DFT results

Al3 C3 Lu1 (P63/mmc) was studied in HSE06, where its volume equals 12.1 Å^3/atom.

LuAlO3 (lutetium orthoaluminate) (Pnma) (compare: mixture) was studied in LDA against the same mixture relaxed again, where its LDA energy relative to the mixture of competing phases equals -21 meV atom⁻¹.

The (101) surface of Tl2CdBr2Cl2 (I4/mmm) was studied in r2SCAN+rVV10, where its surface formation energy equals 0.27 J m-2.

Mn1 Ni1 P2 (Pmc21) (non-spin-polarized) was studied in r2SCAN, where its E_form equals -0.44 eV/atom.

B2 Pu1 Ru1 (Pnma) was studied in r2SCAN, where its shear elastic modulus equals 118 GPa and its modulus of elasticity in tension equals 295 GPa.

Ni1 Si2 Tb3 (Pnma) was studied in r2SCAN, where its bulk elastic modulus equals 83 GPa.

Al1 Li2 Pd1 (F-43m) was studied in PBEsol, where its mass density equals 4.45 g/cc, its energy relative to competing phases equals 5 meV atom⁻¹ and its DOS at E_F equals 0.37 per eV per atom.

Within r2SCAN, a dilute Nb solute in N1 Si1 Ti3 (Cmcm) is found to have an enthalpy of solution of Nb of -0.37 eV, a niobium solution energy E_sol at saturation of 0.33 eV and a change in crystal volume on incorporating a single niobium impurity of 1.5 Å³.